First-principles data

[a collision-limit estimate on PBE0-D3(BJ)] gas-phase reaction [LaH3]2 → 2 LaH3 (remark: not checked against measurements): log10 of the upper limit to the high-pressure-limit rate constant (s⁻¹) at 200 °C = -14.7, log10 of the upper limit to the high-pressure-limit rate constant (s⁻¹) at 300 °C = -8.8, log10 of the upper limit to the high-pressure-limit rate constant (s⁻¹) at 400 °C = -4.7
[DD-r²SCAN] diamond cubic Si [Fd-3m], In on Si's site next to interstitial F, in its lowest form at each charge: lowest eigenvalue of the elastic dipole tensor in charge state 0 (positive for lattice expansion) = 10.7 eV, middle principal value of the elastic dipole tensor Pij at q = 0 (positive = expands the crystal) = 12.1 eV, highest principal component of the elastic dipole tensor, P_max (charge state 0, positive for expansion of the host) = 20.2 eV